Simulation summary

Q: What does DFT (LDA) give for Sn3SiS8 in R-3m?
A: The mean electron mass is 0.40 m_e.

Q: What does HSE06@PBE give for LiBiO2 in P-6m2?
A: The theoretical smallest direct gap is 2.163 eV.

Task: estimate the MS2 result for Co3Fe in Pm-3m.
Answer: density of states within about 0.2 eV of the Fermi level 0.640 states/eV per atom, spin polarisation near the Fermi level -57.35 % and largest spin moment on one atom 2.776 μB

Q: What does rSCAN give for cubic Rb2AgSbCl6?
A: The mean electron mass is 0.36 m_e.